DFT results

At the PBE+D3(BJ) level, RbLiAu2 [P4/mmm] (at 4 GPa) shows a density of states N(E) averaged over approximately EF ± 0.2 eV of 0.223 states/eV per atom.
According to SCAN, cubic SrVO3 [Pm-3m, no. 221] (-1.5% (110) biaxial strain) (remark: doubtful) has a spin polarisation of the electronic states near the Fermi level of 94.06 % and a max. atomic spin moment ms of 1.021 μB.
According to HSE06, an isolated sheet of Sc2Ge2Se5 has a computed min. direct gap of 1.222 eV.
According to PBE+D3(BJ), rhombohedral AuInNF [R3m, no. 160] has a mean atomic volume of 15.4 Å^3/atom.